Within r2SCAN+rVV10, Ag substituting for Cu in Na5CuO2S (space group P4/mmm) (on 1 of 4 sublattice sites) (remark: doubtful: it includes the strain energy of another functional's geometry) is found to have a substitution energy of 0.83 eV. Sb3TeSe (space group P2/m) was studied in SG4, where its formation energy equals -0.09 eV/atom. Sc2MnRh3 (space group Cmmm) was studied in HSEsol, where its calculated band gap equals 0.00 eV. Mo substituting for Ta in Ta2CrMn3 (space group R-3m) (on 1 of 8 sublattice sites) was studied in PBEsol, where its density of states within about 0.4 eV of the Fermi level equals 1.301 states/eV per atom, its spin polarisation near the Fermi level equals 5.60 %, its net spin moment of the cell equals 8.907 μB and its largest spin moment on one atom equals 0.759 μB. Within PET-OMat-S (machine-learned potential), RhNi3 (space group Pm-3m) is found to have a formation energy of 0.04 eV/atom. a (11-20)-oriented Zr2TiVN4 surface (space group R3m) (4.6-Å-thick slab) was studied in PBEsol, where its density of states within about 0.2 eV of the Fermi level equals 0.632 states/eV per atom. A neutral Au vacancy in Ba2AuSb (space group P4/mmm) (32-atom cell) was studied in PBEsol, where its mean outward shift of the defect site's first shell of neighbours equals 0.120 Å and its largest shift of a host atom equals 0.133 Å. Within PBEsol, a neutral vacancy on the In sublattice (next to 12 Cu, 3 In and 1 Mg) in MgCu8In3 (space group P3m1) (36-atom supercell, elemental reference states) is found to have a formation energy of 1.33 eV. Within r2SCAN+rVV10+SOC, a neutral vacancy on the Bi sublattice in Y6PdBi2 (space group P31m) (27-atom supercell, elemental reference states) (remark: doubtful: it includes the strain energy of another functional's geometry) is found to have a formation energy of 3.70 eV. Ra2LaOsO6 (space group Fm-3m) was studied in PBEsol (remark: not the ground state), where its elastic constant C44 equals 40.27 GPa, its largest spin moment on one atom equals 1.406 μB, its Poisson's ratio (Hill average) equals 0.316, its longitudinal speed of sound in a polycrystal equals 4.830 km/s, its transverse speed of sound in a polycrystal equals 2.505 km/s and its elastic Debye temperature equals 331.7 K. Within HSE06, a (010)-oriented YScMn2CSi2 surface (space group Cm) (3.7-Å-thick slab) is found to have a density of states within about 0.2 eV of the Fermi level of 0.385 states/eV per atom, a spin polarisation near the Fermi level of 25.05 % and a largest spin moment on one atom of 3.435 μB. Al substituting for Hg (site 2 of 2) in ordered Cd0.25Hg0.75Te (space group P-4m2) (on 1 of 12 sublattice sites) was studied in r²SCAN, where its lattice constant a equals 4.653 Å, its lattice constant c equals 13.09 Å, its mean distance from the doped site to its 4 nearest neighbours equals 2.672 Å and its change in volume per atom equals -0.083 %. Within HISS, a neutral vacancy on the Ta sublattice in TiTaGe (space group I4/mmm) (30-atom host supercell) is found to have a density of states within about 0.4 eV of the Fermi level of 0.435 states/eV per atom. a (10-10)-oriented Y3NiGa3Si2 surface (space group P-62m) (5.9-Å-thick slab) was studied in MS-B86bl, where its work function equals 3.18 eV. An atomically thin sheet of ordered In0.5Ga0.5S0.5Se0.5 was studied in PBEsol, where its electron affinity equals 4.55 eV. A neutral vacancy on the Cd sublattice (site 3 of 3) in ordered Cd0.6Hg0.2Zn0.2S (space group P1) (30-atom supercell, elemental reference states) was studied in r2SCAN+D3(BJ)+SOC (remark: doubtful: it includes the strain energy of another functional's geometry), where its formation energy equals 4.47 eV. Within r2SCAN+SOC, a neutral Si interstitial in Y8SiTe3Se3 (space group R-3m) (30-atom cell) is found to have a density of states within about 0.4 eV of the Fermi level of 0.404 states/eV per atom. Within HSE06, a (100)-oriented CaAgAsO4 surface (space group I-4) (8.4-Å-thick slab) is found to have a calculated band gap of 3.44 eV. a (010)-oriented Ga5NPAs3 surface (space group Cm) (3.8-Å-thick slab) was studied in HSEsol, where its electron affinity equals 3.26 eV. A neutral vacancy on the Si sublattice in PdNi3GeSi3 (space group R3) (32-atom host supercell) was studied in HSE12s (remark: doubtful: the average over energy may be far from the value at the Fermi level itself, and can even change the other way), where its density of states within about 0.4 eV of the Fermi level equals 0.263 states/eV per atom. Au substituting for Nb in NbCo2 (space group Fd-3m) (on 1 of 8 sublattice sites) was studied in PBEsol+DMFT, where its largest lasting moment of a d shell in the paramagnet equals 0.290 μB and its largest instantaneous moment of a d shell equals 1.751 μB. Within PBEsol, a neutral vacancy on the Mn sublattice in Mn2FeC6N6 (space group P-31m) (30-atom host supercell) is found to have a net spin moment of the cell of 3 μB and a largest spin moment on one atom of 4.172 μB. Cu2CdSnSe2Te2 (space group Fmm2) was studied in OFR2, where its density of states within about 0.4 eV of the Fermi level equals 0.160 states/eV per atom. HfSnSe2Te2 (space group P-3m1) was studied in OFR2, where its density of states within about 0.4 eV of the Fermi level equals 0.165 states/eV per atom. Within r²SCAN, Pt2Pd2Ni5 (space group C2/m) is found to have a net magnetic moment of 0.61 μB/atom. A neutral Sc vacancy (11-fold site) in Sc6Sn2Ge (space group P31m) (27-atom cell, from the pure elements) was studied in r²SCAN, where its formation energy equals 2.27 eV. A neutral native Pb interstitial in K2PbCr2O8 (space group R-3m) (26-atom host supercell) was studied in PBEsol+U, where its calculated gap between filled and empty levels equals 0.000 eV. Within HSE06, Au substituting for Ir (next to 4 Ir, 6 Ta and 2 W) in Ta3WIr4 (space group Pmmm) (1 in 16) is found to have a density of states within about 0.4 eV of the Fermi level of 0.458 states/eV per atom. Within PBEsol, the (010) surface of Rb2CaSn2Se4 (space group C2/m) (8.3 Å film) is found to have a surface energy of 0.33 J/m2. Within LDA, a (11-20)-oriented PbMn2Cl6 surface (space group P-31m) (9.7-Å-thick slab) is found to have a net magnetic moment of 1.11 μB/atom. The (10-10) surface of Sc2Rh4ZnSn (space group R-3m) (3.8 Å film) was studied in vdW-DF, where its calculated band gap equals 0.00 eV. Br substituting for S in ordered HgS0.5Te0.5 (space group I-42d) (on 1 of 8 sublattice sites) was studied in r²SCAN, where its substitution energy equals -0.20 eV.